{"formula": "Fe4MnPdPt2Ni8", "sg": "Fmm2", "xc": "DFT (LDA)", "remark": "doubtful: it includes the strain energy of another functional's geometry", "mixing enthalpy with respect to Pmm2 Fe2PdPtNi4 and Pmm2 Fe2MnPtNi4 [meV/atom]": 6.653}